With r²SCAN, we obtain for the (110) facet of GeInLa3 [No. 69] (11.6 Å thick) a mean distance to the nearest neighbour of 3.016 Å, a distance between the film's outermost nuclei of 10.82 Å and a shortest distance between two atoms of 2.848 Å. Calculations on a (110) film of HfAu2Zn (about 9 Å thick, with Mn for the outermost Hf) with GGA-PBEsol yield a mean distance to the nearest neighbour of 2.732 Å, a height between the outermost atoms of 6.718 Å and a distance from a replaced site to the nearest atom of the rest of the film of 2.727 Å. With r²SCAN, we obtain for the (110) facet of Au2Y3Zn [No. 123] (5.0 Å thick) a mean distance to the nearest neighbour of 2.914 Å, a distance between the film's outermost nuclei of 2.670 Å and a shortest distance between two atoms of 2.889 Å. With r²SCAN, we obtain for the (11-20) facet of C3Si2Ta [No. 156] (5.6 Å thick) a mean distance to the nearest neighbour of 1.758 Å, a distance between the film's outermost nuclei of 4.333 Å and a shortest distance between two atoms of 1.407 Å. With r²SCAN, we obtain for the (10-10) facet of beta-Ca3N2 (5.3 Å thick) a mean distance to the nearest neighbour of 2.220 Å, a distance between the film's outermost nuclei of 4.037 Å and a shortest distance between two atoms of 2.118 Å. Calculations on a (0001) film of Mn2Ga2Si (about 10 Å thick (on the ordered crystal's own axes), with Al for the outermost Ga) with GGA-PBEsol yield a mean distance to the nearest neighbour of 2.403 Å, a height between the outermost atoms of 8.737 Å and a distance from a replaced site to the nearest atom of the rest of the film of 2.473 Å. With HSE06+D3, we obtain for a sheet of SiTe [Cmc21] (2 layers) a mean distance to the nearest neighbour of 2.445 Å, a height between the outermost atoms of 11.98 Å and a mean spacing of the layers of 7.535 Å. Calculations on the (001) facet of Fe2Pd6V [No. 69] (11.5 Å thick) with r²SCAN (remark: doubtful) yield a mean distance to the nearest neighbour of 2.594 Å, a distance between the film's outermost nuclei of 9.764 Å and a shortest distance between two atoms of 2.554 Å. Calculations on the (11-20) facet of AlOZr6 [No. 148] (12.5 Å thick) with r²SCAN yield a mean distance to the nearest neighbour of 2.338 Å, a distance between the film's outermost nuclei of 11.53 Å and a shortest distance between two atoms of 2.112 Å. Calculations on the (11-20) facet of AsPtSr [No. 187] (8.5 Å thick) with r²SCAN yield a mean distance to the nearest neighbour of 2.654 Å, a distance between the film's outermost nuclei of 6.785 Å and a shortest distance between two atoms of 2.388 Å. With r²SCAN, we obtain for the (100) surface of SrCa2Zn2 [I4/mmm] (4.9 Å film) a mean distance to the nearest neighbour of 2.814 Å, a distance between the film's outermost nuclei of 3.741 Å and a shortest distance between two atoms of 2.395 Å. Calculations on the (100) facet of Fe2MnPt8 [No. 12] (13.3 Å thick) with r²SCAN yield a mean distance to the nearest neighbour of 2.617 Å, a distance between the film's outermost nuclei of 12.18 Å and a shortest distance between two atoms of 2.475 Å. With GGA-PBEsol, we obtain for the (100) surface of UVC2 [Pnma] (11.0 Å film) a mean distance to the nearest neighbour of 2.073 Å, a distance between the film's outermost nuclei of 9.955 Å and a shortest distance between two atoms of 1.894 Å. With r²SCAN, we obtain for the (100) facet of Ge2MnPt7 [No. 139] (5.9 Å thick) a mean distance to the nearest neighbour of 2.536 Å, a distance between the film's outermost nuclei of 4.330 Å and a shortest distance between two atoms of 2.447 Å. Calculations on the (100) facet of As2InSr2 [No. 36] (8.6 Å thick) with GGA-PBEsol yield a mean distance to the nearest neighbour of 2.819 Å, a distance between the film's outermost nuclei of 7.588 Å and a shortest distance between two atoms of 2.569 Å. Calculations on the (110) facet of AlNaSe2 [No. 122] (4.7 Å thick) with HSE yield a mean distance to the nearest neighbour of 2.518 Å, a distance between the film's outermost nuclei of 2.697 Å and a shortest distance between two atoms of 2.417 Å. With r²SCAN, we obtain for the (100) facet of In2NiSc2Sn4 [No. 65] (4.2 Å thick) a mean distance to the nearest neighbour of 2.799 Å, a distance between the film's outermost nuclei of 2.382 Å and a shortest distance between two atoms of 2.619 Å. Calculations on the (010) facet of Li2O4PbRb2 [No. 12] (3.4 Å thick) with r²SCAN yield a mean distance to the nearest neighbour of 2.054 Å, a distance between the film's outermost nuclei of 1.880 Å and a shortest distance between two atoms of 1.822 Å. Calculations on the (100) surface of Pt5Cu2Ga [Pbam] (13.4 Å film) with r²SCAN yield a mean distance to the nearest neighbour of 2.575 Å, a distance between the film's outermost nuclei of 12.59 Å and a shortest distance between two atoms of 2.468 Å. With HSE, we obtain for the (11-20) facet of KP3Zn4 [No. 166] (6.0 Å thick) a mean distance to the nearest neighbour of 2.475 Å, a distance between the film's outermost nuclei of 4.885 Å and a shortest distance between two atoms of 2.290 Å. With r²SCAN, we obtain for the (001) facet of N5Zr4 [No. 12] (6.8 Å thick) a mean distance to the nearest neighbour of 2.103 Å, a distance between the film's outermost nuclei of 5.005 Å and a shortest distance between two atoms of 2.049 Å. Calculations on the (100) facet of Ag2CuSe4Sn [No. 121] (8.5 Å thick) with r²SCAN yield a mean distance to the nearest neighbour of 2.493 Å, a distance between the film's outermost nuclei of 8.656 Å and a shortest distance between two atoms of 2.390 Å. With r²SCAN, we obtain for the (11-20) surface of BaNi3 [R-3m] (10.2 Å film) a mean distance to the nearest neighbour of 2.459 Å, a distance between the film's outermost nuclei of 9.034 Å and a shortest distance between two atoms of 2.303 Å. With r²SCAN, we obtain for the (10-10) surface of Y3Au2Ag3 [P-62m] (6.4 Å film) a mean distance to the nearest neighbour of 2.918 Å, a distance between the film's outermost nuclei of 4.655 Å and a shortest distance between two atoms of 2.892 Å.